We ran r2SCAN ΔSCF on r2SCAN+rVV10 geometries on a surface Al atom (bonded to 3 O, and to F of the adsorbate; 2.8 Å below the adsorbate-free surface's top heavy atom) beside reacted XeF2 (split into Xe (with no bond to the surface) and 2 × F (on Al)) on amorphous Al2O3 with 7.2 F per nm² (coverage 0.90 per nm²) (remark: its lab check passed, but had no case like this; one small patch, and a learned potential made the glass; the surface is metastable, as it has a lower form; its calibration, in a metal, may not carry over; other products may be lower) and found that its Al 2p3/2 XPS peak position on a binding-energy scale zeroed at the adsorbate-free surface's vacuum level and calibrated with one measured line is 82.19 eV.